Calculated properties

compound & space group & system & functional & remark & E$_{surf}$ [J/m^2] \\
\hline
(0 0 1) α-molybdenum disilicide surface & I4/mmm, No. 139 & 15.7 Å thick film & PET-OMAD-S (machine-learned potential) & - & 2.38 \\
lautite (AsCuS) & - & (0 1 0) surface plane, 7.7 Å thick film & vdW-DF-C09 & doubtful: it includes the strain energy of another functional's geometry & 0.69 \\
(1 0 0) calcium diantimonide surface & Cmcm, No. 63 & 11.4 Å thick film & PBEsol & - & 0.78 \\
(0 0 1) BLaNNi surface & P4/nmm, No. 129 & 22.4 Å thick film & r2SCAN & doubtful: it includes the strain energy of another functional's geometry & 0.97 \\
(1 1 0) rock-salt tin(II) selenide surface & Fm$\bar{3}$m, No. 225 & 8.4 Å thick film & LDA & - & 0.39 \\
ScAlO3 & R3c & (11-20) surface, 7.7 Å film & SevenNet-l3i5 (machine-learned potential) & - & 1.43 \\
(11$\bar{2}$0) CrNaSe$_{2}$ surface & R$\bar{3}$m, No. 166 & 7.4 Å thick film & PBE & doubtful: it includes the strain energy of another functional's geometry & 0.62 \\
(1 0 0) CMo$_{2}$Si surface & Pmn2$_{1}$, No. 31 & 8.9 Å thick film & PBEsol & - & 2.94 \\